First-principles data

Tl5Br4I (C2/m) (under biaxial strain of -1.5% in the (001) plane) was studied in GW (G0W0 from PBEsol), where its calculated smallest direct gap equals 2.971 eV.

CdAg2GeSe3Te (Cm) (-0.5% uniaxial strain parallel to [100]) was studied in DFT-r2SCAN, where its calculated smallest direct gap equals 0.153 eV.